Simulation summary

amorphous In-Ga-Zn oxide (In:Ga:Zn = 10:1:1), Zn atom (bonded to 4 O at 1.89 to 1.98 Å), defect-free, quenched sample 3 by r²SCAN (remark: such values missed their lab check; a learned potential made the glass) -> ⁶⁷Zn quadrupole coupling C_Q (eQV_zz/h) -15.8 MHz, electric field gradient asymmetry parameter 0.87
clean Cu(111), reaction SiH3(NSi2H6) → SiH3* + NSi2H6*, 0.88 nm² cell by RPBE//r2SCAN+rVV10 (remark: r2SCAN+rVV10 missed its lab check on barriers) -> surface reaction barrier starting from the adsorbed state 1.01 eV, ETS relative to the separated reactants 2.05 eV
silicon-doped wurtzite Al0.75Sc0.25N (6.25% of the cation sites) with 2.08% compensating cation vacancies, (0001) film at -2% biaxial strain, one quasi-random Al32Sc12Si3N48 cell by LDA (remark: the same calculation in HSE06 missed its lab check) -> calculated energy band gap (counting any defect levels) 2.70 eV
single Ru adatom on Ru(0001), with a quarter layer of O in hcp hollows (2×2), including any reaction with the surface by PBEsol (remark: the same calculation in r2SCAN+rVV10 missed its lab check; it reacts with the surface, and a lower structure may well be missing) -> adatom binding energy Eb, free-atom reference (positive = bound) 5.09 eV
AsGaIn≡As• near Al2O3 on As-terminated In0.5Ga0.5As(001), 1.3 Å into the In0.5Ga0.5As from interface 1, the upper As-terminated (001) face of In0.5Ga0.5As against Al2O3, total charge 0, reaction: As-H → bare As + H in a nearby bond by HSE06 (remark: one path at one site in one model; the bonds that change differ from those named; not checked against measurements) -> EFS − EIS 0.44 eV
self-trapped holes (a peroxide at charge +2) in amorphous InGaZnO4, Fermi level at the conduction band minimum, against the perfect film by HISS (remark: a learned potential made the glass; not checked against measurements, and a related check on crystals missed) -> standard deviation over sites at the top of the valence band of the formation energy (charge +2) 0.34 eV
C (space group Fd-3m), O on C's site, neutral, 2 unpaired electrons by r2SCAN + T-matrix (remark: not checked against measurements; leaves out scattering by the defect's spin or reorientation) -> phonon frequency at the scattering resonance 13 THz
an extra Ba atom in fluorosilicate glass (SiOF) with 7% F, charge +2, mean over cells' lowest sites by r²SCAN (remark: this method missed its lab check; the glass is a bond-switching model) -> first-neighbour distance of the Ba atom 2.71 Å
4H-carborundum, Si-site Cu, on the hexagonal site of Si, net spin 2 μB at charge -1 and 1 μB at charge -2 by HISS (remark: such barriers missed their lab check, and real ones can be far lower) -> Marcus-theory energy barrier to electron capture, initial charge -1 1.38 eV
the aqueous cleavage of the Si-Ge bond of SiH(OH)2-GeH3 (a cluster model of SiGe) by water, 3 further explicit waters, in pure water, an alternative to the lowest path found, direct path with no adduct by LC-ωPBE-D3(BJ)/SMD//B3LYP-D4 (remark: this method missed its lab check; ωB97M-V's barriers for Ge and SiGe are far above those from measured etch rates) -> Gibbs energy of activation at 25 °C taken as the largest increase from the reactants or any preceding minimum 92.0 kJ mol⁻¹
amorphous 4:1:1 indium-gallium-zinc oxide, Zn atom (bonded to 4 O at 1.89 to 2.13 Å), defect-free, quenched sample 3 by r2SCAN with semicore states (remark: such values missed their lab check; a learned potential made the glass) -> ⁶⁷Zn quadrupole coupling C_Q (eQV_zz/h) 24.2 MHz
insertion channel of the gas-phase SiCl2 + TiF4 reaction leading to Ti(SiCl2F)F3 by r2SCAN-D4//ωB97X-D3(BJ) (remark: the same calculation in ωB97M-V missed its lab check on transition metals' reaction enthalpies) -> ΔH_rxn at 298 K -87.4 kJ mol⁻¹
hydrogen-decorated oxygen vacancy close to the a-Al2O3/bixbyite-In2O3(001) interface, 0.0 Å into the bixbyite In2O3 from interface 1 by HSE06 (remark: one site in one model; not checked against measurements) -> detachment energy of hydrogen as a free atom, with the charge state staying at +1 3.53 eV, BE w.r.t. free H atom (positive = bound, EF at bixbyite In2O3 CB edge) 2.88 eV
near-interfacial V_O defect with one N atom added, a-Al2O3 on a-InGa3Zn2O8, 0.8 Å into the amorphous InGa3Zn2O8 from interface 2 by HISS (remark: one site in one model; a lower structure may be missing; includes a wider rearrangement of the stack; not checked against measurements) -> defect passivation energy, N2 molecule reference, mid-gap Fermi level of amorphous InGa3Zn2O8 (negative = energy released) 3.43 eV, passivation reaction energy at the midgap Fermi level of amorphous InGa3Zn2O8, NH3 consumed and 3/2 H2 formed (negative if exothermic) 4.66 eV
monoclinic polymorph of ZrO2 (space group P21/c), clamped to the polar phase's (111) plane at +3% biaxial strain, in its own lowest orientation by PBEsol (remark: not checked against measurements) -> total energy relative to the ferroelectric orthorhombic (Pca2_1) film -54.2 meV per formula unit
α-aluminum(III) oxide, Al-site In, charge +1, spin 1/2, about C1 symmetry, nucleus: In with 6 O at 1.99 to 2.37 Å, part of the defect, 2.37 Å from the atom with the most spin by HSE06 -> ¹¹⁵In nuclear quadrupole coupling constant 218 MHz, asymmetry parameter η 0.12, net unpaired spin inside the atomic Voronoi polyhedron 0.004 electrons, spin-up minus spin-down s occupation in the atom's PAW sphere -0.006 electrons, p contribution to the site's PAW-sphere spin magnetisation -0.006 electrons, Nd↑ − Nd↓ in the atom's PAW sphere 0.014 electrons